When an Y atom occupying an Al lattice site complexed with a native O interstitial in α-Al2O3 (charge +2, spin 1, about C1 symmetry, nucleus: Al with 6 O at 1.80 to 2.04 Å, 3.19 Å from the atom with the most spin) is calculated with DD-PBE0 on HSE06 geometries, the ²⁷Al nuclear quadrupole coupling constant (NQCC) is -5.68 MHz and the Voronoi spin population of the atom is 0.011 electrons.